{"formula": "Ta2Ni2Ru", "sg": "P4/mbm, No. 127", "xc": "DFT-r2SCAN", "electronic DOS at the Fermi energy [per eV per atom]": 0.60}
{"formula": "RuRh2Pd2", "sg": "P-3m1, No. 164", "xc": "DFT-r2SCAN", "unscreened free-carrier plasma energy ħω_p [eV]": 6.93, "minimum unscreened plasma energy over polarizations [eV]": 4.99, "position of the lowest plasmon resonance [eV]": 8.91, "localized surface plasmon resonance quality factor −ε_1/ε_2 at 633 nm": 1.1, "solar absorptance α_s (opaque) [%]": 19, "fraction of daylight transmitted by a 10-nm-thick film [%]": 12}
{"formula": "PaSb2", "sg": "P4/nmm", "xc": "r²SCAN+rVV10", "intraband plasma frequency [eV]": 3.07, "rms Fermi velocity ⟨v_F²⟩^(1/2) [×10⁵ m/s]": 3.57, "bulk resistivity × electron mean free path [×10⁻¹⁶ Ω m²]": 21.4, "minimum plasma frequency [eV]": 1.07, "maximum plasma frequency [eV]": 3.68, "ρ_0λ along the best axis [×10⁻¹⁶ Ω m²]": 15.2}
{"formula": "Li4NiMn3(PO4)4", "sg": "Pm, No. 6", "xc": "r²SCAN+U", "net magnetization [μB/atom]": 0.11}
{"formula": "ZnV2O(PO4)2", "sg": "Pnma, No. 62", "xc": "r²SCAN+U", "band-gap shift per unit pressure [meV/GPa]": -8.6, "calculated slope of E_g versus the natural logarithm of volume [eV]": 0.49, "calculated dE_g^dir/d ln V [eV]": 0.46, "d(log moment)/d(log volume)": 0.01, "bulk modulus −V(∂P/∂V) [GPa]": 57.5}
{"formula": "NaCuSc2Se4", "sg": "Cmcm", "xc": "r²SCAN + SOC", "r2SCAN E_g w/ SOC [eV]": 0.72}
{"formula": "CuMnSbS4", "sg": "Imma, No. 74", "xc": "DFT-r2SCAN", "size of the spin moment per manganese atom with spin-orbit interaction included [μ_B]": 3.95, "net spin magnetisation including spin-orbit coupling [μB per formula unit]": 3.88}
{"formula": "NiTi2O2(PO4)2", "sg": "P21/c", "xc": "r²SCAN+U", "elastic modulus c11 [GPa]": 284, "elastic modulus c12 [GPa]": 82.7, "elastic modulus c13 [GPa]": 80.3, "elastic modulus c22 [GPa]": 176, "elastic modulus c23 [GPa]": 68.5, "elastic modulus c33 [GPa]": 164}